DFT results

With PBEsol, we obtain for a Br_{Te} center (site 1 of 2) in ordered Cd0.5Hg0.5Se0.25Te0.75 (Pmm2, No. 25) (1 out of 12) (remark: doubtful) a substitution energy of -0.28 eV.

With PET-MAD-S 1.6 (machine-learned potential), we obtain for an Au_{Hg} center (site 1 of 2) in ordered Cd0.25Hg0.75Te (Amm2, No. 38) (1 out of 12) a substitution energy of 0.75 eV.

With PBEsol, we obtain for a Sn_{Nb} center in orthorhombic potassium metaniobate (1 out of 8) a substitution energy of 5.69 eV.

With SevenNet-0 (machine-learned potential), we obtain for a F_{O} center in RbAgO2 (Pmmm, No. 47) (1 out of 16) a substitution energy of -1.85 eV.